Within PET-OMat-S (machine-learned potential), Sc2InN3 in Immm, No. 71 (P = 15 GPa) is found to have a V/N of 11 Å3/atom.

AgCu2AsSe4 in Pmn21, No. 31 (keeping the AgCu2AsS4 lattice) was studied in r2SCAN (remark: without LO-TO splitting), where its top zone-centre optical mode equals 225 1/cm.

Mg3Zr in P-6m2 was studied in HSE06, where its computed energy band gap equals 0.0 eV.

Within HSE06, Sc2SeTe in C2/m, No. 12 is found to have a computed energy band gap of 0.0 eV.

ZnHfN2 in R-3m was studied in PBEsol, where its bulk elastic modulus equals 213 GPa.

MgSc2O in R-3m, No. 166 was studied in MS2, where its computed energy band gap equals 0.0 eV.

CuPb2P3 in Imm2, No. 44 was studied in HSE06 (remark: doubtful: it includes the strain energy of another functional's geometry), where its formation energy equals 0.2 eV per atom.

Within vdW-DF2, BaSrGe in F-43m, No. 216 is found to have a VRH shear modulus G of 11.01 GPa, an aggregate Young's modulus Y (VRH) of 28.31 GPa, a single-crystal elastic constant C11 of 48.18 GPa, a single-crystal elastic constant C12 of 8.93 GPa, a single-crystal elastic constant C44 of 7.32 GPa and a VRH Poisson's ratio of 0.286.

MoTa2W3 in P4/mmm, No. 123 was studied in LDA (VWN), where its density of states N(E) averaged over approximately E_F ± 0.2 eV equals 0.423 states/eV per atom.

Within PBEsol, Y3Rh2Ag in P4/mmm (remark: without LO-TO splitting) is found to have a top zone-centre optical mode of 192 1/cm.

Within r2SCAN, Mg3Hf2TiIr3Al3 in Imm2, No. 44 ((001)-plane biaxial strain: +0.75%) is found to have a maximum first-shell Al–neighbour separation r_max of 3.220 angstrom and a strain perpendicular to the (001) plane of -0.924 %.

MnAl2 in P6/mmm, No. 191 was studied in rSCAN (remark: not the ground state), where its V/N equals 15 Å3/atom.

Within PBEsol, Hf2ZrGa3Al6 in Fmmm (-0.8% biaxial strain in the (001) plane) is found to have a density of states N(E) averaged over approximately E_F ± 0.4 eV of 0.316 states/eV per atom, an energy difference ΔE with respect to the unstrained lattice of 2.041 meV per atom and an avg. in-plane stress (+ = tension) of -2.473 GPa.

Within r2SCAN, BaSrAlNbO6 in F-43m, No. 216 is found to have a maximum zone-centre vibrational frequency of the computational cell of 801.6 1/cm.

Within HSE06, ScPtPdIn in F-43m, No. 216 is found to have a density of states N(E) averaged over approximately E_F ± 0.2 eV of 0.376 states/eV per atom, an average Fermi velocity of 8.487 10⁵ m/s, a VRH shear modulus G of 43.45 GPa, an aggregate Young's modulus Y (VRH) of 118.3 GPa and a VRH Poisson's ratio of 0.361.

Within MACE-MPA-0 (machine-learned potential), Hf2W in I4/mmm, No. 139 is found to have a formation energy of 0.1 eV per atom.

CrRh2 in Immm, No. 71 was studied in PBEsol (remark: not the ground state; doubtful), where its bulk elastic modulus equals 291 GPa.

Rh2Cu3 in I4/mmm, No. 139 was studied in PBEsol+DMFT, where its largest lasting magnetic moment of any d shell in the paramagnetic regime equals 0.273 μB, its largest instantaneous d-electron local moment equals 1.230 μB and its quasiparticle mass renormalisation equals 1.302.

Sc2HfIr2 in P-3m1, No. 164 was studied in PBEsol, where its lowest zone-centre optic mode frequency (negative when imaginary) equals 122.2 1/cm.

CdZn3Te4 in P-4m2 (+0.8% biaxial strain in the (001) plane) was studied in LDA, where its energy difference ΔE with respect to the unstrained lattice equals 0.639 meV per atom and its avg. in-plane stress (+ = tension) equals 0.435 GPa.

SrIn2P2 in R-3m was studied in r2SCAN, where its effective mass of electrons equals 0.09 m₀.

PdSnTe in F-43m, No. 216 was studied in HSE06, where its computed energy band gap equals 0.0 eV.

Within SevenNet-0 (machine-learned potential), BaPb2F6 in Immm, No. 71 is found to have a bulk elastic modulus of 59 GPa.

InGaAsBi in I212121, No. 24 was studied in r²SCAN+D3(BJ) (remark: doubtful: it includes the strain energy of another functional's geometry), where its formation energy equals -0.2 eV per atom.